DFT results

TiNb3Hf3C7 (space group #8), neutral point defect Vac_C (site 5 of 7), simulation box of 42 atoms
functional: r2SCAN+SOC
near-Fermi-level density of states (DOS, window half-width ≈ 0.4 eV): 0.253 states/eV per atom

AgNbTaS4 (space group #156), nanosheet, 1L nanosheet
functional: r2SCAN+D3(BJ)
formation energy: -1.07 eV atom⁻¹